First-principles data

| Compound | Theory | Remark | Result |
|---|---|---|---|
| glassy germanium-arsenic-tellurium-sulfur (21 at.% Ge, 49 at.% As, 20 at.% Te and 10 at.% S) | r2SCAN+rVV10 | a learned potential made the glass | average Z*(As) 0.00 e; average Z*(Ge) 2.02 e; average Z*(S) -2.35 e; average Z*(Te) -1.00 e |
| amorphous Ge33S67 | r2SCAN+rVV10 | a learned potential made the glass | average Z*(Ge) 2.49 e; average Z*(S) -1.23 e |
| amorphous Hf64Sr22Sc14 oxynitride with 18% N | r2SCAN+rVV10 | a learned potential made the glass | average Z*(Hf) 4.61 e; average Z*(N) -3.00 e; average Z*(O) -2.47 e; average Z*(Sc) 3.61 e; average Z*(Sr) 2.60 e |
| glassy Ge₉.₈Ga₈.₁Sn₈.₁W₆.₅O₆₇.₅ | r2SCAN+rVV10 | a learned potential made the glass | average Z*(Ga) 3.08 e; average Z*(Ge) 3.48 e; average Z*(O) -1.86 e; average Z*(Sn) 4.06 e; average Z*(W) 5.12 e |
| glassy Si₁₈.₉Al₉.₈Ge₆.₃O₆₅ | r2SCAN+rVV10 | a learned potential made the glass | average Z*(Al) 2.68 e; average Z*(Ge) 3.22 e; average Z*(O) -1.65 e; average Z*(Si) 3.22 e |
| glassy Si₂₇.₇Zr₅.₇O₆₆.₇ | r2SCAN+rVV10 | a learned potential made the glass | average Z*(O) -1.73 e; average Z*(Si) 3.31 e; average Z*(Zr) 4.31 e |
| glassy Al₃₇.₆Zr₂O₆₀.₄ | r2SCAN+rVV10 | a learned potential made the glass | average Z*(Al) 2.79 e; average Z*(O) -1.89 e; average Z*(Zr) 4.55 e |
| glassy Zr₂₀.₉Ta₆.₆La₅.₆O₆₆.₈ | r2SCAN+rVV10 | a learned potential made the glass | average Z*(La) 4.38 e; average Z*(O) -2.53 e; average Z*(Ta) 5.77 e; average Z*(Zr) 5.13 e |
| amorphous B74N26 at 3.061 g/cm³ | r2SCAN+rVV10 | a learned potential made the glass; the glass is under strong stress | average Z*(B) 0.84 e; average Z*(N) -2.39 e |
| glassy germanium-selenium (39 at.% Ge and 61 at.% Se) | r2SCAN+rVV10 | a learned potential made the glass | average Z*(Ge) 2.36 e; average Z*(Se) -1.51 e |
| glassy Ta₁₇.₆Si₇.₆Hf₅.₂O₆₉.₆ | r2SCAN+rVV10 | a learned potential made the glass | average Z*(Hf) 4.97 e; average Z*(O) -2.22 e; average Z*(Si) 3.81 e; average Z*(Ta) 5.65 e |
| glassy In₁₇.₅W₆.₈Sn₆.₄Zn₅O₆₄.₃ | r2SCAN+rVV10 | a learned potential made the glass | average Z*(In) 3.42 e; average Z*(O) -2.11 e; average Z*(Sn) 4.22 e; average Z*(W) 5.58 e; average Z*(Zn) 2.26 e |